Computed values

| Compound | Space group | Functional | Result |
|---|---|---|---|
| In4PAs3 | I-42m | AK13 | conduction-band effective mass 0.07 m_0 |
| AlScSe2O6F2 | Pm | r²SCAN | mean bond length between the Al site and its 7 nearest neighbours 2.048 Å |
| calcium hafnium tantalum antimonide (Ca2HfTaSb4) | P2/m | HSE06 | mean atomic volume 26.8 Å³/atom |
| strontium lanthanum silver antimonide (SrLaAg2Sb2) | P-3m1 | SevenNet-l3i5 (machine-learned potential) | bulk modulus B 50 GPa |